First-principles data

## α-PdCl2 (110) surface, reaction Pd* + CH3CN(g) → Pd(CH3CN)* at a top Pd atom (originally bonded to 4 Cl), 1.55 nm² slab cell
HSE06-D3(BJ)//r2SCAN+rVV10 results
remark: not checked against measurements; a state may be metastable
reaction energy ΔE for taking up the ligand: -0.01 eV

## (001)-oriented CuCl2 surface, reaction Cu(NH2)* + Cl* + NH3(g) → Cu(NH2)2* + HCl(g) at a top Cu atom (originally bonded to 4 Cl), 1.67 nm² slab cell
HSE06-D3(BJ)//r2SCAN+rVV10 results
remark: not checked against measurements; a lower magnetic state may exist; another spin state is close in energy; its electronic state is in doubt
reaction energy ΔE for taking up the ligand: 0.89 eV

## amorphous ZrF4, reaction Zr(acac)3* + F* + Sn(acac)2(g) → Zr(acac)4* + SnF(acac)(g) at a top Zr atom (originally bonded to 6 F), 1.39 nm² cell
ωB97M-V//r2SCAN+rVV10 results
remark: not checked against measurements; a state may be metastable; crowded by its periodic images; one site of one small amorphous model
reaction energy ΔE for taking up the ligand: 0.75 eV

## α-AlF3(11-20), reaction Al* + F* + SiBr4(g) → AlBr* + SiFBr3(g) at a top Al atom (originally bonded to 5 F), 1.39 nm² cell
ωB97M-V//r2SCAN+rVV10 results
remark: not checked against measurements
reaction energy ΔE for taking up the ligand: -0.31 eV